DFT-HSE06 predicts that NaAlSe2 in I4/mcm, No. 140 has a calculated VBM–CBM gap of 3.3 eV. HSEsol gives Na2ZnSiS4 in Pna21, No. 33 a calculated VBM–CBM gap of 4.1 eV.